Calculated properties

| formula | method | work of separation [J/m²] | shortest distance across [Å] | interface dipole [eV] |
|---|---|---|---|---|
| zircon-type HfSiO₄ (110) on top of cubic BaSe (100) | r2SCAN+rVV10 | 0.524 | 2.69 | 1.42 |